Calculated properties

When LiNiO2 [I41/amd] is calculated with r2SCAN+U, the magnetic moment per atom is 0.00 μB/atom.
We ran r2SCAN+rVV10 on AgCuSF6 [P21] and found that its magnetic moment per atom is 0.00 μB/atom.
We ran DFT-r2SCAN on TaRe2C [I4/mmm] and found that its magnetic moment per atom is 0.00 μB/atom.
We ran r2SCAN+U on Li4Mn3Sn2O9 [P63cm] and found that its magnetic moment per atom is 0.00 μB/atom.
When Ti2MnNiSi2 [Pmn21] is calculated with r2SCAN+rVV10, the magnetic moment per atom is 0.00 μB/atom.
We ran r2SCAN+rVV10 on TiVMoSe5 [P-1] and found that its magnetic moment per atom is 0.00 μB/atom.
When Ni2·H2O [Pma2] is calculated with r2SCAN+rVV10 (remark: the magnetic order is undecided), the magnetic moment per atom is 0.30 μB/atom.
We ran DFT-r2SCAN on AcMnN2 [Pmmn] and found that its magnetic moment per atom is 0.00 μB/atom.